Within HSE06, a Ta–Al defect pair (Ta<sub>Zr</sub>–Al<sub>Zr</sub>) in monoclinic ZrO<sub>2</sub> (charge -1, spin 1/2, about C1 symmetry, nucleus: Zr with 7 O at 2.04 to 2.28 Å, 3.4 Å from the atom with the most spin) (remark: hardly checked against measurements for such a metal; the isotropic part is numerically unsure by about 3 MHz; the isotropic part lacks core polarization) is found to have a principal ⁹¹Zr hyperfine value (smallest in size) of -12.5 MHz, a principal ⁹¹Zr hyperfine value (middle in size) of -13.9 MHz and a principal ⁹¹Zr hyperfine value (largest in size) of -14.8 MHz.
Within HSE06, F on O's site next to Sc on Hf's site in HfZrO4 (space group Pc) (polar orthorhombic phase, Hf and Zr in alternate (001) planes, charge -1, spin 1/2, on the O site with 2 Hf and 1 Zr at a mean 2.11 Å, about C1 symmetry, nucleus: Zr with 6 O at 2.08 to 2.27 Å and 1 F at 2.34 Å, with the most spin) (remark: hardly checked against measurements for such a metal; much of the isotropic part may be the PAW potential's error; the isotropic part is numerically unsure by about 3 MHz; the orbital term is left out, and may be large; the isotropic part lacks core polarization) is found to have a principal ⁹¹Zr hyperfine value (smallest in size) of 26.5 MHz, a principal ⁹¹Zr hyperfine value (middle in size) of 77.4 MHz and a principal ⁹¹Zr hyperfine value (largest in size) of 85.8 MHz.